formula, space group, method, result, experiment
CaZn3(CO3)4, R32, HSE06, theoretical minimum vertical gap between the valence and conduction bands 6.20 eV; bandgap calculated with spin–orbit coupling (SOC) 6.00 eV, -
C20H34N2NiO10, P-1, r²SCAN+rVV10, m*h (25° off [1−11]) 30 mₑ, -
Ti5NbSn2, I4/mmm, r2SCAN, Nb-site Vzz 7.37 ×10²¹ V/m²; EFG asymmetry (Nb) 0.01; magnitude of the Nb quadrupole coupling constant 57.0 MHz; Nb NQR frequency ν_NQR (highest line) 9.50 MHz; Sn-site Vzz -10.3 ×10²¹ V/m²; EFG asymmetry (Sn) 0.07, -
BaLaAg2, P4/mmm, r2SCAN, ratio of absorption cross-section to particle volume for a small sphere suspended in water at wavelengths of 400 to 700 nm 28 μm²/μm³; ratio of absorption cross-section to particle volume for a small sphere suspended in water at wavelengths of 700 to 1350 nm 11 μm²/μm³, -
Zr6RhGa2, P-62m, r2SCAN, interband contribution to ε2 at 0.5 eV 65; interband contribution to ε2 at 0.75 eV 38; interband contribution to ε2 at 1 eV 29; interband contribution to ε2 at 1.25 eV 20; interband contribution to ε2 at 1.5 eV 22; interband contribution to ε2 at 2 eV 21, -
NaBiS2, R-3m, r²SCAN shifted to the HSE06 gap+SOC, theoretical onset–gap separation (E_onset − E_gap) 0.20 eV; threshold energy for direct absorption of 10 per micrometer 2.18 eV; α at 589 nm (direct transitions only) 6.7 per μm; theoretical maximum power conversion efficiency of a 0.5 μm thick solar cell from direct absorption 24.8 %, -
C4H10CaN2O5, P-1, r²SCAN+rVV10, elastic constant C11 71.5 GPa; elastic constant C12 29.1 GPa; elastic constant C13 20.3 GPa; elastic constant C22 39.6 GPa; elastic constant C23 11.5 GPa; elastic constant C33 41.3 GPa, -
Nb6InSn, Pm-3, r2SCAN, Nb-site Vzz 7.03 ×10²¹ V/m²; EFG asymmetry (Nb) 0.05; magnitude of the Nb quadrupole coupling constant 54.4 MHz; Nb NQR frequency ν_NQR (highest line) 9.06 MHz; In-site Vzz 0.00 ×10²¹ V/m²; Sn-site Vzz 0.00 ×10²¹ V/m², -
Ag2Sb3S6, C2/m, r2SCAN, bandwidth of hyperbolic dispersion 0.02 eV; mean imaginary dielectric constant ε₂ due to interband transitions at wavelengths of 800 to 2500 nm 3.8, -
Na2PaTaN4, P2/m, r2SCAN, V/N 13.7 A^3/atom, -
K6NiBr8, Fm-3m, r²SCAN+U+rVV10, conduction-band density-of-states effective mass 4.8 mₑ; effective density of states in the conduction band at 300 K 2.7e+20 cm^-3; E(next same-spin CB) − E(lowest CB) 0.00 eV; exchange splitting between the conduction band minima of the two spin channels 1.27 eV; effective mass of a hole (m*h) 11 mₑ; hole density-of-states effective mass 8.8 mₑ, -
Hf2ON2, P1, r2SCAN, E_coh (SOC) 7.35 eV atom⁻¹, -
LaMn4Si2, Cmmm, r2SCAN, V/N 17.8 A^3/atom, -
Ta3NbMo4, P4/mmm, r2SCAN, bandgap calculated with spin–orbit coupling (SOC) 0.00 eV, -
CsCd2VCl8, P-1, r²SCAN+U+rVV10, magnetic moment 0.00 μB/atom, -
La3Mn2N6, I4/mmm, r2SCAN, logarithmic volume derivative of the magnetic moment 0.55; B 159 GPa, -
MnSiO3, P21/c, r²SCAN+U shifted to the HSE06 gap, "refractive index at 50° from [001] at a wavelength of 589 nm 1.72; real part of the refractive index for E ∥ b at 589 nm 1.74; n (λ = 589 nm, E at 37° to a) 1.75", "MnSiO3 (rhodonite, P-1): refractive index 1.72 (single crystal, at 589 nm, mean of the principal indices)"
Ba3Fe3Se7, P63mc, r²SCAN+rVV10, elastic constant C11 36.8 GPa; elastic constant C12 23.9 GPa; elastic constant C13 27.3 GPa; elastic constant C33 44.9 GPa; elastic constant C44 13.8 GPa, -
AsN, C2/m, r²SCAN+rVV10, elastic constant C11 76.5 GPa; elastic constant C12 14.8 GPa; elastic constant C13 3.4 GPa; elastic constant C22 76.1 GPa; elastic constant C23 2.8 GPa; elastic constant C33 10.5 GPa, -
Cs2IBr7, I4/mmm, r²SCAN+rVV10, splitting of the top two valence bands 0.01 eV, -
Ca6N3H2I, P-3m1, HSE06, theoretical minimum vertical gap between the valence and conduction bands 3.11 eV; bandgap calculated with spin–orbit coupling (SOC) 2.45 eV; theoretical Eg^dir (with SOC) 3.11 eV, -
Pd4CuIn, C2/m, r2SCAN, DOS(EF) 0.35 per eV per atom, -
NaZr2AsTe2, R-3m, r²SCAN+rVV10, Fermi-level DOS projected onto Zr 4d orbitals (per eV per Zr atom) 0.65; Fermi-level DOS projected onto As 4s orbitals (per eV per As atom) 0.001; Fermi-level DOS projected onto As 4p orbitals (per eV per As atom) 0.083; Fermi-level DOS projected onto Te 5s orbitals (per eV per Te atom) 0.003; Fermi-level DOS projected onto Te 5p orbitals (per eV per Te atom) 0.17, -
SiPF, P3m1, r²SCAN+rVV10, nearest-neighbour bond length d(Si–F) 1.60 Å; nearest-neighbour bond length d(Si–P) 2.24 Å, -
Cu2Au3Ga2, C2/m, r2SCAN, bandwidth of hyperbolic dispersion 0.00 eV; mean imaginary dielectric constant ε₂ due to interband transitions at wavelengths of 800 to 2500 nm 49, -
AgUCl6, C2/m, r²SCAN+rVV10, occupation n_4d per Ag atom 9.9; occupied Ag 4d band center relative to the valence band maximum -2.15 eV; occupation n_6d per U atom 2.4; occupation n_5f per U atom 2.7; occupied U 5f band center relative to the valence band maximum -1.41 eV; occupation n_3p per Cl atom 5.2, -
Ba2LaSe3, P-3m1, r²SCAN+rVV10, nearest-neighbour bond length d(La–Se) 3.09 Å; nearest-neighbour bond length d(Ba–Se) 3.24 Å, -
TiRh4Zn3, P4/mmm, r2SCAN, average atomic basin volume of titanium from Bader analysis 8.8 Å^3; average atomic basin volume of rhodium from Bader analysis 16.8 Å^3; average atomic basin volume of zinc from Bader analysis 10.7 Å^3, -
Ca4MgAl2, R-3m, r2SCAN, Mg-site Vzz -0.10 ×10²¹ V/m²; EFG asymmetry (Mg) 0.00; magnitude of the Mg quadrupole coupling constant 0.470 MHz; Mg NQR frequency ν_NQR (highest line) 0.141 MHz; Al-site Vzz -0.29 ×10²¹ V/m²; EFG asymmetry (Al) 0.00, -
EuPd2Cu3, P6/mmm, r2SCAN, color coordinate L* 78; CIELAB a* 1; CIE b* 4; CIELAB chroma C* 4, -
CaY3Pt4, Pm, r2SCAN, interband contribution to ε2 at 3 eV 15; interband contribution to ε2 at 5 eV 7.4, -
Ag2GaAsSe4, I-4, r²SCAN+rVV10, nearest-neighbour bond length d(Ga–Se) 2.42 Å; nearest-neighbour bond length d(As–Se) 2.60 Å; nearest-neighbour bond length d(Ag–Se) 2.62 Å, -